CuAuSe (Pnma); r2SCAN+rVV10; density: 9.91 g/cc; decomposition energy (negative if stable): 75 meV atom⁻¹; cohesive energy (E_coh): 3.60 eV per atom; DOS(EF): 0.03 per eV per atom
HgAlSiSb3 (P3m1); r2SCAN+rVV10; density: 6.21 g/cc; decomposition energy (negative if stable): 67 meV atom⁻¹; cohesive energy (E_coh): 2.96 eV per atom; DOS(EF): 0.14 per eV per atom
ZrGaO₄ (P-1, No. 2); r2SCAN; density: 5.01 g/cc; decomposition energy (negative if stable): 103 meV atom⁻¹; cohesive energy (E_coh): 5.96 eV per atom
GaTa₃BaN (P2₁, No. 4); r2SCAN; density: 9.62 g/cc; decomposition energy (negative if stable): 93 meV atom⁻¹; cohesive energy (E_coh): 6.18 eV per atom; DOS(EF): 0.58 per eV per atom
Au₄S (Pm, No. 6); r2SCAN+rVV10; density: 13.82 g/cc; decomposition energy (negative if stable): 40 meV atom⁻¹; cohesive energy (E_coh): 3.66 eV per atom; DOS(EF): 0.20 per eV per atom
AlCaO₂ (Imma, No. 74); r2SCAN; density: 3.18 g/cc; decomposition energy (negative if stable): 265 meV atom⁻¹; cohesive energy (E_coh): 5.60 eV per atom; DOS(EF): 0.16 per eV per atom
Cu₂Ni₃W (C2/m, No. 12); r2SCAN; density: 11.65 g/cc; decomposition energy (negative if stable): 120 meV atom⁻¹; cohesive energy (E_coh): 4.88 eV per atom; DOS(EF): 0.52 per eV per atom
Nb₂Cu₃N₃S (P1, No. 1); r2SCAN+rVV10; density: 6.98 g/cc; decomposition energy (negative if stable): 104 meV atom⁻¹; cohesive energy (E_coh): 5.47 eV per atom